First-principles data

Rb4SSe (P4/mmm)
functional: HSE
calculated band gap: 2.8 eV